At the RPBE//r2SCAN+rVV10 level, the reaction 1/2 Br2(g) → Br(surface) on initially clean NiSi(010) (Pnma setting, b the shortest axis) after adsorption of 0.9 Br/nm² (1.13 nm² surface cell) (remark: not checked against measurements; the starting surface has a lower form) shows an average reaction energy from zero to this coverage of -1.69 eV.

According to rev-vdW-DF2//r2SCAN+rVV10, RuCp2 adsorbed on bare anatase TiO2(101) (molecularly adsorbed at 0.86 per nm²) (remark: not checked against measurements) has an adsorption energy E_ads (negative = exothermic) of -0.53 eV.

At the DD-PBE0 on HSE06 geometries level, a N-on-O substitution complexed with a Ge-on-In substitution in bixbyite In₂O₃ in Ia3̄ (charge +1, spin 1/2, on the In site with 6 O at a mean 2.18 Å, about C1 symmetry, nucleus: In with 5 O at 2.13 to 2.32 Å and 1 N at 2.25 Å, 2.25 Å from the atom with the most spin) (remark: this charge is never the stable one) shows an indium-115 quadrupole coupling constant eQV_zz/h of 101 MHz and a Voronoi spin population of the atom of -0.005 electrons.

According to ωB97X-D3(BJ), the gas-phase ligand exchange MoF6 + Al(N(CH3)2)3 → Mo(N(CH3)2)F5 + Al(N(CH3)2)2F has a singlet TS entropy with respect to the isolated reactants (step 1 of 2, 298 K, 1 bar) of -158.9 J/(mol K) and a ΔE_ZPE (separated reactants → transition state of singlet step 1 of 2) of 2.0 kJ mol⁻¹.

According to RPBE + dilute-defect thermodynamics, a Si-site vacancy in RhSi in P2₁3 (remark: not checked against measurements) has a low-T effective defect formation energy, E_f^eff, for the on-stoichiometry crystal of 1.00 eV.

According to rev-vdW-DF2//r2SCAN+rVV10, the reaction SiHCl3(g) → SiCl3* + H* (dissociative adsorption) at two neighbouring top atoms (bare C and bare C) on otherwise H-covered (0001̄) surface of 4H-SiC (0.98 nm² surface cell) (remark: r2SCAN+rVV10 missed its lab check on barriers; a barrierless path may exist; a spin crossing wasn't calculated; its electronic state is in doubt) has an activation energy from the adsorbed state of 0.01 eV, a ΔE_TS with reactants at infinite separation as reference of -0.40 eV, a reverse barrier of 4.01 eV and an effective energy barrier (largest climb from any state to any later state on the path) of 0.01 eV.

At the LAK on r2SCAN geometries level, an O atom (bonded to 2 In and 1 Ga at 1.82 to 2.17 Å) in amorphous InGaZnO_x (In/Ga/Zn molar ratio 2/1/1) (undefected host, quenched structure no. 7) (remark: such values missed their lab check; a learned potential made the glass) shows a ¹⁷O quadrupole coupling constant (C_Q) of 4.55 MHz.

According to ωB97M-V//r2SCAN+rVV10, GaCl3 adsorbed on a full inhibitor layer of (dimethylamino)trimethylsilane (bound by SiMe3(NMe2) + H* → SiC3H9* + C2H7N; 2.7 per nm²) on amorphous Al₂O₃ with 7.2 OH/nm² (1.11 nm² supercell) (remark: not checked against measurements; one patch of a glass that a learned potential made; the slab has a lower form) has an energy of molecular adsorption, with negative values meaning bound of -1.45 eV.